First-principles data

| compound | symmetry | case | theory | remark | result |
|---|---|---|---|---|---|
| SrPd₂Sn₂ | P1̄ | - | PET-OMAD-S (machine-learned potential) | doubtful: the cells may differ in a second way, such as a distortion that only some of them made, so their differences needn't come from the stated change | highest Γ-point phonon frequency of the simulation cell 200.0 cm⁻¹ |
| Ta₂Li | P2₁/m | with the lattice vectors of Ta₂Cu | PBEsol | - | D(E) averaged from about 0.2 eV below to about 0.2 eV above EF 1.060 states/eV per atom |
| BaLaAuS₃ | Cmcm | - | SevenNet-l3i5 (machine-learned potential) | - | enthalpy of formation -1.63 eV atom⁻¹ |
| ordered Ge₀.₇₅Si₀.₂₅O₂ | P2/m | - | r²SCAN | - | calculated Eg 3.07 eV |
| Sr4SbPBr2 | I-4m2 | - | LDA | - | calculated Eg 1.04 eV |
| Rb₂NaLi₃H₆ | C2 | - | PBEsol | - | enthalpy of formation -0.28 eV atom⁻¹ |
| VGeAs | I4mm | - | PBEsol+DMFT | - | largest long-lived d-shell local moment in the paramagnetic state 0.227 μ_B; maximum instantaneous local moment of a d shell 1.888 μ_B; effective mass enhancement 1.258 |
| Ti₂Tl | I4/mmm | - | HSE06 | - | calculated Eg 0.00 eV |